Simulation summary

formula; space group; system; theory; remark; result
amorphous indium gallium zinc oxide with an atomic ratio of In:Ga:Zn = 1:3:2; -; "In atom (neighbours O at 2.13, 2.17, 2.28, 2.29 and 2.30 Å; nearest metal Ga at 3.08 Å; 1.85 Å from the defect) with the most spin in its sphere at an O vacancy (charge +1; the missing O was bonded to 2 In and 2 Zn; nearest metals In at 1.9 Å, In at 2.3 Å, Zn at 2.3 Å, Zn at 2.4 Å and Zn at 3.4 Å)"; HSE06 on r2SCAN geometries; "not checked against measurements; a learned potential made the glass; this method's Ga and In couplings were 30 to 70% too small in two measured radicals; the isotropic part lacks core polarization; this form is never the stable one in HSE06"; "A_iso(¹¹⁵In) 3942 MHz; principal hyperfine parameter Aii of ¹¹⁵In (smallest in magnitude) 3878 MHz; ¹¹⁵In hyperfine interaction along the principal axis of second-strongest coupling 3879 MHz; ¹¹⁵In HFCC (largest-magnitude principal component) 4069 MHz"
AlMe3 adsorbed on chlorinated rutile TiO2(110), with 2.6 terminal Cl and 2.6 bridging Cl per nm²; -; coverage 0.87 per nm², intact; RPA+rSE@PBEsol//r2SCAN+rVV10; "not checked against measurements; depends on the slab's thickness; counts from the monomer, though the vapour can be largely dimers; at best metastable, as a reacted form is lower in r2SCAN+rVV10"; binding energy to the surface (negative if bound) -1.05 eV
wurtzite AlN; P63mc; Ir on Al's site; r2SCAN with HSE06 band edges; "spin-orbit coupling matters here, and is left out; less sure for a partly filled d or f shell; the host's gap may be too narrow"; "ε(2+/1+) − Ev 1.68 eV; Ec − ε(2+/1+) 3.92 eV; ε(1+/0) − Ev 2.43 eV; Ec − ε(1+/0) 3.17 eV; ε(0/1-) − Ev 3.30 eV; Ec − ε(0/1-) 2.29 eV"
monoclinic Hf0.5Zr0.5O2 (P21/c); -; clamped to the polar phase's (001) plane at -2% biaxial strain, in its own lowest orientation, one quasi-random Hf16Zr16O64 cell; LDA; not checked against measurements; calculated Eg 3.8 eV
Mo(110) with 3.6 Cl per nm² on its terrace; -; etch step *MoCl2 + *Cl → MoCl3(g) (the Mo is an adatom, and takes Cl from the terrace), 1.12 nm² cell; r2SCAN+rVV10; other bonds change too; Bader charge on the reacting Cl atom in the transition state -0.67 e
slab model of the monoclinic HfO2 (110) surface (P21/c, free-standing, 8 cation layers); -; with 3 H2O taken up on each face per 38 Å² cell; r2SCAN on r2SCAN+rVV10 geometries; the same calculation in r2SCAN+rVV10 missed its lab check; "surface formation energy (mean of both faces, relative to the crystal and free H2O at 0 K) -0.3 J/m2; energy of adsorption on the initially bare film, per H2O (negative when energetically favoured) -1.566 eV"
N_O defect in a-In-Zn-O (In/Zn = 2/1); -; at an O site originally bonded to In at 2.05 Å, In at 2.11 Å, In at 2.13 Å; HISS; "a learned potential made the glass; not checked against measurements, and a related check on crystals missed; a single hole may be bound too weakly; one site in one model"; effective correlation energy U 0.80 eV
gaseous ZrCl3(NSi2H6); -; name: trichloro(disilylamido)zirconium; ωB97M-V without VV10//ωB97X-D3(BJ); -; permanent dipole moment 2.63 D
interstitial-type H defect near the interface of a monoclinic HfO2(001) layer on non-crystalline SiO2; -; 3.2 Å into the amorphous SiO2 from interface 2, bonded to 1 O at charge +1, bonded to 1 Si at charge -1; HISS; "one site in one model; shallow levels aren't counted; its depth differs with its charge"; "stable charge q for EF at the VBM of monoclinic HfO2 1 e; lowest-formation-energy charge state for EF at the conduction band edge of m-HfO2 -1 e"
imidazole adsorbed on hydroxylated monoclinic ZrO2(-111), with 4.5 bridging OH per nm²; -; coverage 0.75 per nm², intact; rev-vdW-DF2//r2SCAN+rVV10; not checked against measurements; binding energy to the surface (negative if bound) -1.18 eV
N_O defect in a-In-Ga-O (In/Ga = 1/2); -; at an O site originally bonded to Ga at 1.84 Å, In at 2.11 Å, In at 2.19 Å; DD-PBE0; "a learned potential made the glass; not checked against measurements, and a related check on crystals missed; a single hole may be bound too weakly; one site in one model; includes a lasting rearrangement of the glass"; effective correlation energy U -0.23 eV
hexagonal CuSb3Zr5; No. 193; r2SCAN structure; LAK + Boltzmann transport with a constant relaxation time; "the same calculation in r2SCAN missed its lab check on Hall coefficients for a constant mean free path; so anisotropic that a polycrystal's value can lie far from the mean"; "weak-field ordinary Hall coefficient at 295 K with the magnetic field along the a axis 5.26 ×10⁻¹⁰ m³/C; ordinary Hall resistivity per unit field ρH/B at 295 K for weak B along c (negative for electron-like conduction) -17.4 ×10⁻¹⁰ m³/C; ordinary RH at 295 K (low-field limit, directional average, negative if electron-like) -2.30 ×10⁻¹⁰ m³/C"
beta-Ga2O3; C2/m; Ag on Ga's site, in its lowest form at each charge; r2SCAN; "the supercell may bias an open shell's anisotropy; not checked against measurements"; "lowest eigenvalue of the elastic dipole tensor in charge state 0 (positive for lattice expansion) 6.8 eV; P2 (q = 0), elastic dipole tensor eigenvalue with P1 ≤ P2 ≤ P3 (positive for expansion) 8.5 eV; largest eigenvalue of the defect force-dipole tensor at charge 0 (positive when the defect expands the lattice) 9.7 eV"
bond-breaking step that turns adsorbed CH3CHCHC(CH3)O into adsorbed CH3CCHC(CH3)O plus hydrogen adatom on Al/Ni-terminated NiAl(110); -; -; harmonic transition-state theory on r2SCAN+rVV10//rev-vdW-DF2; the same calculation in rev-vdW-DF2 missed its lab check on barriers; "log10 of the rate constant of the forward reaction in s⁻¹ at 200 °C 5.5; log10 of the rate constant of the forward reaction in s⁻¹ at 300 °C 6.9; log10 of the rate constant of the forward reaction in s⁻¹ at 400 °C 7.9; log10 of the reverse rate constant in s⁻¹ at 300 °C, per site at unit coverages 8.2; log10 of the fraction of gas-phase collisions with the surface that lead to reaction at 300 °C 0.0"
cubic C; No. 227; Al interstitial defect (Al_i), charge -1, no free-carrier scattering, 1e20 defects/cm³; r2SCAN + T-matrix and Boltzmann transport; this method missed its lab check on dopants that give free carriers; "mean phonon-defect scattering rate τ⁻¹ at 4 THz from the force-constant perturbation VK alone 0.78 ns⁻¹; mean phonon-defect scattering rate τ⁻¹ at 6 THz from the force-constant perturbation VK alone 4.6 ns⁻¹; mean phonon-defect scattering rate τ⁻¹ at 8 THz from the force-constant perturbation VK alone 18 ns⁻¹; mean phonon-defect scattering rate τ⁻¹ at 12 THz from the force-constant perturbation VK alone 130 ns⁻¹; mean phonon-defect scattering rate τ⁻¹ at 16 THz from the force-constant perturbation VK alone 220 ns⁻¹; mean phonon-defect scattering rate τ⁻¹ at 24 THz from the force-constant perturbation VK alone 230 ns⁻¹"
cyclo[C(CC)CHCHC(CH2)CHCH]_ad + O_ad → cyclo[C(CC)CHCHC(CH)CHCH]_ad + OH_ad on the (0001) surface of Ru; -; -; harmonic transition-state theory on r2SCAN+rVV10//rev-vdW-DF2; the same calculation in rev-vdW-DF2 missed its lab check on barriers; "base-10 logarithm of the per-site forward rate constant in s⁻¹ at 200 °C and unit coverages -4.4; base-10 logarithm of the per-site forward rate constant in s⁻¹ at 300 °C and unit coverages -1.4; base-10 logarithm of the per-site forward rate constant in s⁻¹ at 400 °C and unit coverages 0.8; log10 of the reverse rate constant in s⁻¹ at 300 °C, per site at unit coverages 4.9"